Simulation summary

Formula & Space group & System & Method & Remark & Result \\
\hline
hexagonal tungsten monocarbide & P-6m2 & vacancy-assisted Pt migration, replacing carbon, with a carbon-site vacancy as its partner & r²SCAN & - & Bader charge of Pt (at the transition state) -0.76 e; magnetic moment of Pt (at the transition state) 0 μB; relaxation volume (at the transition state) 16.8 Å³; shortest Pt-C distance (at the transition state) 2.10 Å; shortest Pt-W distance (at the transition state) 2.28 Å \\
wurtzite AlN & P63mc & Hf on Al's site next to S on N's site, in its lowest form at each charge & DD-r2SCAN & not checked against measurements & transition level above valence band (+1/0) 5.20 eV; pressure coefficient of the transition level's height above the valence band (+1/0) 4 meV/GPa; pressure coefficient of the transition level's depth below the conduction band (+1/0) 40 meV/GPa \\